Ba3TiNb2O9 (P-3m1) | r2SCAN+U | nearest neighbours (Nb–O): 2.02 Å | nearest neighbours (Ti–O): 2.03 Å | nearest neighbours (Ba–O): 2.86 Å
Ag2BiAlS4 (Pmn21, #31), temperature: 300 K | r2SCAN meta-GGA | lattice thermal conductivity: 0.68 W/(m K) | isotopically pure lattice thermal conductivity: 0.68 W/(m K) | lattice thermal conductivity in 100 nm grains: 0.56 W/(m K) | lattice thermal diffusivity: 0.43 mm²/s | isochoric heat capacity: 1.59 MJ/(m³ K) | heat capacity weighted anharmonic linewidth percent of frequency: 5.5
La2Cu2GeSi (P-6m2, #187) | r2SCAN meta-GGA | plasma energy: 2.1 eV | root mean square Fermi speed: 0.39 ×10⁶ m/s | coupling weighted logarithmic mean phonon energy: 13 meV | coupling weighted root mean square phonon energy: 16 meV | lambda times mean square phonon energy: 57 meV² | phonon energy below which half of lambda lies: 13 meV
ScZnSn (P63/mmc, #194) | PBEsol+SOC | phonon-limited resistivity at 300 K: 23.0 μΩ cm